Mo_W substitutional defect in amorphous WSi2, avg. over sites by PBEsol on r²SCAN geometries (remark: not checked against measurements; a learned potential made the glass) → E_f of the substitutional defect relative to bulk Mo and bulk W -0.45 eV
single Cu_Si defect 0.4 Å beneath the Si-terminated NbSi2(10-12) surface by r²SCAN+rVV10 on rescaled rev-vdW-DF2 geometries (remark: the same calculation in rev-vdW-DF2 missed its lab check on pure metals) → substitution energy E_sub (Cu on the Si site, elemental solid reference states) 1.47 eV, energy change on moving the impurity to this site from an equivalent site 4.1 Å below the surface -0.12 eV